First-principles data

formula & space group & case & lab value & functional & electron band mass [m_0] \\
\hline
potassium yttrium selenide (KYSe2) & R-3m & with the lattice vectors of KYS2 & - & LDA & 0.39 \\
ZnSiN2 & P3m1 & +2% (0001) biaxial strain, out-of-plane dimension fixed & - & PBEsol+U & 0.25 \\
yttrium scandium gallium nitride (YScGa2N4) & P4mm & with the lattice vectors of YScIn2N4 & - & r2SCAN & 0.14 \\
Rb4Br3F & Pm-3m & - & - & PBEsol & 0.40 \\
cubic KTaO3 & - & - & electron mass = 0.69 m_e (perovskite) & r2SCAN & 0.42 \\
rutile HfO2 & - & - & - & PBEsol & 0.72 \\
anatase (TiO2) & - & - & electron mass = 1 m_e (anatase, smallest effective mass, slightly oxygen-deficient) & r2SCAN & 0.63 \\
MgGeN2 & R-3m & - & - & PBE+D3(BJ) & 0.38 \\
half-Heusler TiPtGe & F-43m & - & - & LDA & 0.51 \\
villiaumite (NaF) & - & -3% strain applied along the [110] axis & - & PBE & 0.56 \\
AlBP2 & P-4m2 & on the lattice of GaBP2 & - & PBEsol & 0.41 \\
ordered Sc0.5In0.5N & R3m & at 2.5 GPa & - & vdW-DF-cx & 0.21 \\